Computed values

formula, symmetry, method, wavelength of the reflectance dip [nm], minimum reflectance of the dip [%]
SrAgIn, Pnma, r2SCAN, 690, 59